DFT results

At the r²SCAN+rVV10 level, C$_5$FeO$_5$ (space group C2/c) (+1% biaxial strain in the (001) plane) shows an electron effective mass of 3.71 mₑ.
At the r²SCAN level, Mg$_2$PbHg$_4$Se$_7$ (space group R3m) (remark: doubtful: the gap is so narrow that the bands may be inverted) shows an electron effective mass of 0.06 mₑ.